{"compound": "amorphous In-Ga-Zn oxide (In:Ga:Zn = 10:1:1)", "system": "O atom (bonded to 2 In and 1 Ga; 3.00 Å from the defect) at interstitial H (charge -1; as H on metal; nearest metals In at 1.9 Å, In at 2.3 Å, In at 2.9 Å, Ga at 3.1 Å and Ga at 3.4 Å)", "method": "r2SCAN meta-GGA", "remark": "not checked against measurements; a learned potential made the glass; usually not the lowest form at this charge; without the cell's charged background, about 0.2 eV higher per unit of positive charge; with the core hole its sign may differ", "initial-state O 1s core-level binding energy shift relative to the O average in the defect-free film [eV]": 0.14, "change in the atom's initial-state O 1s binding energy on introducing the defect [eV]": 0.11}